Formula, Space group, Case, Method, Remark, Result
a-InGaZnO (In:Ga:Zn = 2:1:2), -, "In atom (bonded to 5 O; 3.57 Å from the defect) at interstitial H (charge -1; as a hydroxyl; nearest metals In at 2.7 Å, Zn at 2.7 Å, Zn at 2.7 Å, Ga at 2.9 Å and Zn at 3.0 Å)", DFT (r2SCAN), "not checked against measurements; a learned potential made the glass; metals trap two of the electrons, and in HSE06 such forms are almost never as stable as charge +1; includes a lasting rearrangement of the glass; without the cell's charged background, about 0.2 eV higher per unit of positive charge; with the core hole its sign may differ", "initial-state In 1s core-level shift (CLS) from the mean In binding energy in the defect-free film 0.30 eV; ΔE_B(In 1s, initial state) with respect to the same site in the defect-free cell 0.00 eV"
vitreous WO3, -, "reaction W-O + NH3 → W-NH2 + H-O of one molecule with one W-O bond, at one 1.93 Å bond picked as typical, with the attacked W bonded to 6 O, and the leaving O to 2 W at an angle of 109° to the bond", rev-vdW-DF2 on r²SCAN+rVV10 geometries, "the same calculation in r2SCAN+rVV10 missed its lab check on reaction energies; a learned potential made the glass; its cells are open ones, with large voids; the search is unsure in glasses with a metal; the attacked bond doesn't fully break", "Δ_rE relative to the infinitely separated molecule and glass, negative if exoergic 0.08 eV"
W at the coincidence interface of Ir(111) with Si-terminated 3C-SiC(111), -, "one solute atom per 0.77 nm², matched at 4:3 surface cells, rotated by 30°, SiC strained by 1.9% and 1.9%", RPBE, "not checked against measurements; an idealized interface, with no sites tried inside the SiC", "segregation energy at the most stable site, relative to a substitutional site in bulk Ir (negative = favorable segregation) -0.06 eV"
cubic CoSi2 (cobalt disilicide), Fm-3m, "site-exchange disorder, long-range order parameter 0.50, where 1 is ordered and 0 random, begun with parallel moments", r²SCAN on PBEsol geometries, "the lattice partly rebuilt itself on relaxing; a cell changed shape, which a film might not allow; not fully relaxed; this functional tends to overestimate metals' moments", Fermi-level DOS per atom 0.36 states/(eV atom); E − E_perfect per atom 0.327 eV/atom
gas-phase ligand exchange between W(CH3)3F3 and Al(CH3)3 to form W(CH3)4F2 and Al(CH3)2F, -, -, PW6B95-D3(BJ)//ωB97X-D3(BJ), not checked against measurements, singlet TS enthalpy at 298 K with respect to the isolated reactants (step 1 of 2) -53.7 kJ/mol
clean 4H-SiC(11-20) surface, -, "surface Si atom (bonded to 3 C, and to C of the adsorbate; 0.1 Å above the adsorbate-free surface's top heavy atom) beside reacted GaMe3 (split into C2H6Ga (on C) and CH3 (on Si)), coverage 0.93 per nm²", r²SCAN+rVV10, other products may be lower, d_min(Si–C) 1.83 Å; maximum Si–C bond length 1.93 Å; Si(surface)-C(adsorbate) bond distance 1.87 Å
amorphous In-Ga-Zn oxide (In:Ga:Zn = 5:1:3), -, "H atom (of a hydroxyl; nearest O at 0.990 and 1.67 Å; its O has Ga at 1.87 Å (which has 4 O), In at 2.18 Å (5 O)) at interstitial H (charge +1; as a hydroxyl; nearest metals In at 2.5 Å, Ga at 2.5 Å, Zn at 2.9 Å, In at 2.9 Å and In at 3.1 Å)", DFT (r2SCAN), "such values missed their lab check, which had only other elements; a learned potential made the glass; includes a lasting rearrangement of the glass", ²H quadrupole coupling constant C_Q 0.220 MHz; η (EFG) 0.04
clean monoclinic HfO2(-111) surface, -, "surface Hf atom (bonded to 6 O, and to I of the adsorbate; 1.4 Å below the adsorbate-free surface's top heavy atom; one of 4 alike) beside reacted TiI4 (split into I3Ti (on Hf and O) and I (on Hf)), coverage 0.76 per nm²", r²SCAN ΔSCF on r²SCAN+rVV10 geometries, "its lab check passed, but had no case like this; other products may be lower; less sure for a transition metal in a compound", "binding energy offset of the hafnium 4f7/2 photoemission peak from the substrate's own peak 0.15 eV; Hf 4f7/2 BE shift from the substrate line (initial-state part only) 0.22 eV; Hf 4f7/2 XPS shift due to final-state effects, measured from the substrate's own peak -0.07 eV"
argutite (germania), -, "Cd on the Ge site, charge 0, spin 1, about D2h symmetry, nucleus: Ge with 6 O at 1.84 to 1.91 Å, 3.48 Å from the atom with the most spin, mean of 4 alike", hybrid DFT (HSE06), the isotropic part lacks core polarization, isotropic ⁷³Ge hyperfine constant 3.29 MHz; ⁷³Ge anisotropic hf coupling A_aniso (A∥ = A_iso + 2A_aniso) -0.16 MHz
orthorhombic TiSi2 (titanium disilicide), Cmcm, "migration of the He interstitial, at the highest saddle for diffusion in three dimensions, He next to 4 Si and 1 Ti", DFT (r2SCAN), -, lower He vibrational frequency ħω normal to the jump path in a rigid host lattice 81 meV; higher vibrational energy ħω of He perpendicular to the migration path (host atoms fixed) 84 meV
h-boron nitride, P6_3/mmc, "pair made of a missing N atom and Be on the B site, at the measured lattice, charge 0", DFT (r2SCAN), the vacancy's electrons may be shared out unevenly, ⟨q_Bader⟩ over 2 B atoms at 1.8 Å from the defect centre 1.45 e; ⟨q_Bader⟩ over 2 N atoms at 2.0 Å from the defect centre -2.26 e; ⟨q_Bader⟩ over 2 N atoms at 2.5 Å from the defect centre -2.21 e; ⟨q_Bader⟩ over 2 B atoms at 2.6 Å from the defect centre 2.22 e; ⟨q_Bader⟩ over 2 N atoms at 3.1 Å from the defect centre -2.23 e; ⟨q_Bader⟩ over 2 B atoms at 3.2 Å from the defect centre 2.22 e
a regular N atom (as a self-trapping site) near the interface of SiO2 on Si3N4, -, "3.1 Å into the amorphous Si3N4 from interface 1, at a site bonded to 3 Si", hybrid DFT (HSE06), one site in one model; this method missed its lab check, "29Si isotropic hyperfine interaction at the main spin-bearing atom, charge state -1 -1051.3 MHz"
gaseous GaMe2(PH3), -, name: dimethyl(phosphine)gallium, ωB97M-V//ωB97X-D3(BJ), -, ΔE for relaxation of the anion from the neutral geometry to a weakly bound fragment complex -0.51 eV
rutile titania, -, "Mo on the Ti site, charge +1, spin 1/2, about Cs symmetry, nucleus: O with 1 Mo at 1.96 Å and 2 Ti at 1.97 to 2.01 Å, 1.96 Å from the atom with the most spin, mean of 2 alike", PBEsol on HSE06 geometries, its structure isn't quite that of the measured centre, "¹⁷O isotropic hyperfine coupling constant 2.57 MHz; axial component of the ¹⁷O hyperfine tensor, (A∥ − A_iso)/2 -6.29 MHz; quadrupolar coupling constant χ of oxygen-17 -1.33 MHz; site spin magnetisation (Voronoi-cell integration) 0.042 electrons"
amorphous Al2O3 bearing 7.2 OH groups per square nanometer, -, "O atom (bonded to H and P; donating an H bond to O) of intact adsorbed BuPO3H2, coverage 0.45 per nm²", r²SCAN on r²SCAN+rVV10 geometries, "one small patch, and a learned potential made the glass; the surface is metastable, as it has a lower form", "Bader atomic charge q(O) in the electronic ground state -1.48 e; Bader charge on core-ionised O, counting the hole's positive charge -0.83 e; screening electrons gained by the adsorbate with the core hole (Bader count, which overstates charge transfer) 0.15"
the reaction N2O* → NO* + N* on Rh(111) precovered with 9.9 O per nm², -, 1.01 nm² cell, RPBE//rev-vdW-DF2, "the layer rearranges into a higher form than its reference, and a lower one may exist; the barrier may be far too high, as the path may not begin at the reactant's lowest pose; the search may have missed a lower arrangement of the layer; the saddle is mainly another motion than the bond's breaking", reverse activation barrier from the separately adsorbed products 0.81 eV